Computed values

| crystal | symmetry | case | functional | result |
|---|---|---|---|---|
| Ti$_{2}$VW$_{3}$ | P4/mmm | - | r2SCAN | density of states within about 0.2 eV of the Fermi level 1.339 states/eV per atom |
| hafnium mononitride | P6$_{3}$/mmc | -2.25% [0001] uniaxial strain | HSE06 | density of states within about 0.2 eV of the Fermi level 0.186 states/eV per atom; energy relative to the unstrained cell 10.68 meV/atom; uniaxial stress, positive in tension -13.39 GPa |
| VNb$_{7}$ | P4/mmm | - | PBEsol | density of states within about 0.2 eV of the Fermi level 1.562 states/eV per atom |
| NpP$_{2}$ | P4/nmm | - | PBEsol | density of states within about 0.2 eV of the Fermi level 1.905 states/eV per atom; spin polarisation near the Fermi level 78.29 %; largest spin moment on one atom 2.427 μB |
| Rh$_{3}$Cu$_{2}$ | R$\bar{3}$m | - | PBEsol | density of states within about 0.2 eV of the Fermi level 1.055 states/eV per atom; shear modulus (Hill average) 113.2 GPa; Young's modulus (Hill average) 292.7 GPa; elastic constant C11 427.4 GPa; elastic constant C12 151.5 GPa; elastic constant C13 140.8 GPa |
| Si3Sb4 | C2/m | at 7.5 GPa | LDA | density of states within about 0.2 eV of the Fermi level 0.460 states/eV per atom |
| Cu$_{2}$HgGeSe$_{3}$Te | Cm | +1.2% [010] uniaxial strain | PBEsol | density of states within about 0.2 eV of the Fermi level 0.073 states/eV per atom; energy relative to the unstrained cell 0.642 meV/atom; uniaxial stress, positive in tension 0.694 GPa |
| HfCrAl$_{6}$ | P4/mmm | - | r2SCAN | density of states within about 0.2 eV of the Fermi level 0.312 states/eV per atom; spin polarisation near the Fermi level -23.78 %; largest spin moment on one atom 2.871 μB |
| Y$_{2}$CoNi$_{4}$Si$_{3}$ | P$\bar{4}$m2 | -2% [100] uniaxial strain | PBEsol | density of states within about 0.2 eV of the Fermi level 0.832 states/eV per atom; spin polarisation near the Fermi level -21.43 %; largest spin moment on one atom 1.425 μB; energy relative to the unstrained cell 2.657 meV/atom; uniaxial stress, positive in tension -2.530 GPa |
| TaFeCo$_{4}$ | F$\bar{4}$3m | - | PBEsol | density of states within about 0.2 eV of the Fermi level 1.309 states/eV per atom; spin polarisation near the Fermi level -58.12 %; largest spin moment on one atom 2.599 μB |
| TaRh2B4 | Immm | on the lattice of TaCo2B4 | r2SCAN | density of states within about 0.2 eV of the Fermi level 0.174 states/eV per atom; shear modulus (Hill average) 255.2 GPa; Young's modulus (Hill average) 658.2 GPa; Poisson's ratio (Hill average) 0.290; longitudinal speed of sound in a polycrystal 8.397 km/s; transverse speed of sound in a polycrystal 4.569 km/s |
| MnRhIr$_{6}$ | Fmmm | - | r2SCAN | density of states within about 0.2 eV of the Fermi level 0.909 states/eV per atom; spin polarisation near the Fermi level 4.79 %; largest spin moment on one atom 3.444 μB |
| Pt$_{2}$Ni | P$\bar{3}$m1 | - | SOGGA11 | density of states within about 0.2 eV of the Fermi level 1.651 states/eV per atom; mean Fermi velocity 3.228 10⁵ m/s; spin polarisation near the Fermi level -49.61 %; largest spin moment on one atom 0.889 μB |
| TiRh$_{4}$Zn$_{2}$Ge | P4/mmm | (001) in-plane biaxial strain of -2% | r2SCAN+SOC | density of states within about 0.2 eV of the Fermi level 0.230 states/eV per atom |
| AgZn$_{5}$ | P4/mmm | - | HSE12s | density of states within about 0.2 eV of the Fermi level 0.233 states/eV per atom; energy relative to the P-62m structure 47.70 meV/atom |
| platinum monoboride | I4/mmm | shear strain of +5.4% between the [110] and [001] directions | rSCAN | density of states within about 0.2 eV of the Fermi level 0.096 states/eV per atom |
| Ru$_{3}$Ga$_{2}$B$_{2}$ | Cmmm | - | optPBE-vdW | density of states within about 0.2 eV of the Fermi level 0.457 states/eV per atom |
| Co5Ir | P4/mmm | - | PBEsol+SOC | density of states within about 0.2 eV of the Fermi level 1.353 states/eV per atom; largest spin moment on one atom 1.704 μB; largest orbital moment on one atom, in size 0.071 μB |
| HfPd | P4/nmm | (110) in-plane biaxial strain of +1.5% | LDA | density of states within about 0.2 eV of the Fermi level 0.902 states/eV per atom |
| PdIn2 | Fm-3m | - | LDA | density of states within about 0.2 eV of the Fermi level 0.385 states/eV per atom; mean Fermi velocity 11.34 10⁵ m/s |
| ordered In$_{0.5}$Al$_{0.5}$As$_{0.75}$Sb$_{0.25}$ | R3m | with the lattice vectors of In$_{2}$Al$_{2}$P$_{3}$Sb | LDA | density of states within about 0.2 eV of the Fermi level 0.042 states/eV per atom |
| Sr$_{2}$Ag$_{2}$CoO$_{2}$Se$_{2}$ | I4/mmm | - | r2SCAN | density of states within about 0.2 eV of the Fermi level 0.073 states/eV per atom; spin polarisation near the Fermi level -36.93 %; shear modulus (Hill average) 38.88 GPa; Young's modulus (Hill average) 99.30 GPa; elastic constant C11 143.0 GPa; elastic constant C12 70.76 GPa |
| BaRu$_{2}$SiP | I4mm | uniaxial [001] strain of -3%, laterally clamped | PBEsol | density of states within about 0.2 eV of the Fermi level 0.376 states/eV per atom; energy relative to the unstrained cell 4.147 meV/atom; uniaxial stress, positive in tension -2.431 GPa |
| HfZr4Zn | P4/mmm | -1.5% biaxial strain in the (100) plane | PBEsol | density of states within about 0.2 eV of the Fermi level 1.191 states/eV per atom; energy relative to the unstrained cell 4.549 meV/atom; mean in-plane stress, positive in tension -2.370 GPa |
| IrSn$_{2}$ | Fm$\bar{3}$m | (110) in-plane biaxial strain of +0.75% | PBEsol | density of states within about 0.2 eV of the Fermi level 0.433 states/eV per atom; mean Fermi velocity 7.517 10⁵ m/s; energy relative to the unstrained cell 0.691 meV/atom; mean in-plane stress, positive in tension 1.034 GPa |
| Nd$_{2}$Co$_{2}$Al | Immm | under 10 GPa | r2SCAN | density of states within about 0.2 eV of the Fermi level 0.850 states/eV per atom; spin polarisation near the Fermi level 19.93 %; largest spin moment on one atom 2.844 μB |
| Nb$_{3}$Al$_{2}$ | P4/mbm | under 20 GPa | r2SCAN-L | density of states within about 0.2 eV of the Fermi level 0.367 states/eV per atom |
| LuPt$_{2}$Al | Fm$\bar{3}$m | with the lattice vectors of ScPt$_{2}$Al | r2SCAN | density of states within about 0.2 eV of the Fermi level 0.381 states/eV per atom; mean Fermi velocity 8.690 10⁵ m/s |
| Ru2Ir3Ag3 | Pmm2 | on the lattice of Ru2Co3Ag3 | HSE12 | density of states within about 0.2 eV of the Fermi level 0.720 states/eV per atom |
| CoZn$_{6}$Pd | P4/mmm | under 15 GPa | LDA | density of states within about 0.2 eV of the Fermi level 0.466 states/eV per atom |
| UPAs | P4/nmm | - | AM05 | density of states within about 0.2 eV of the Fermi level 1.556 states/eV per atom; spin polarisation near the Fermi level 68.10 %; largest spin moment on one atom 1.228 μB |
| Sc$_{2}$Rh$_{6}$B | Fm$\bar{3}$m | - | LDA | density of states within about 0.2 eV of the Fermi level 0.644 states/eV per atom |